Simulation summary

When a Ga atom (bonded to 4 O at 1.82 to 1.89 Å) (the highest in coupling of 3 such) in underdense amorphous InGaZnO4 of density 5.24 g/cm³ (defect-free, quenched sample 7) is calculated with DFT (r2SCAN) (remark: such values missed their lab check; a learned potential made the glass), the ⁷¹Ga quadrupolar coupling constant C_Q is 34.3 MHz and the EFG tensor asymmetry is 0.45.